HSE06 run on diffusion of the B interstitial or interstitialcy along the Σ9 (221)[1-10] symmetric tilt grain boundary in diamond-cubic Si, charge state 0 (remark: not checked against measurements; a filled level lies in the conduction band, so the defect's own charge may not be the cell's) finished: minimum migration barrier over directions, relative to the bulk value = 1.06 eV, migration barrier in the easiest direction minus the bulk's, plus the segregation energy = -0.15 eV
HSE06 run on monoclinic ZrO2 [P21/c], C on O's site next to Sr on Zr's site, charge -1, spin 1/2, on the O site with 3 Zr at a mean 2.09 Å, about C1 symmetry, nucleus: Zr with 7 O at 2.05 to 2.27 Å, 3.13 Å from the atom with the most spin (remark: the isotropic part is numerically unsure by about 3 MHz; the isotropic part lacks core polarization) finished: a_iso(⁹¹Zr) = -15.1 MHz
HSE06 (partly with r2SCAN force constants) + T-matrix and Boltzmann transport run on diamond-cubic Ge [Fd-3m], interstitial B, charge -1, no free-carrier scattering, 1e20 defects/cm³ (remark: the same calculation in r2SCAN missed its lab check on dopants that give free carriers; rough, as its electronic state depends on the k-points) finished: lattice thermal conductivity reduction at room temperature = 53 %, Δ(1/κ) at room temperature = 17 m K/kW
LAK on r2SCAN geometries run on a-In–Ga–Zn–O with cation ratio In:Ga:Zn = 3:1:1, Zn atom (bonded to 4 O; 2.27 Å from the defect) at an O vacancy holding one H (charge -1; as H on metal; the missing O was bonded to 2 In and 2 Zn; nearest metals Zn at 1.7 Å, In at 2.2 Å, Zn at 2.3 Å, In at 2.6 Å and Zn at 3.7 Å) (remark: such values missed their lab check; a learned potential made the glass; it may ionize in a larger cell; metals trap two of the electrons, and in HSE06 such forms are almost never as stable as charge +1) finished: ⁶⁷Zn NMR quadrupolar coupling parameter C_Q = -26.3 MHz